GeIrTe (space group P21/c, #14) by r2SCAN -> CBM effective mass 0.50 m₀
NdPaO4 (space group R-3m) by r2SCAN -> CBM effective mass 3.20 m₀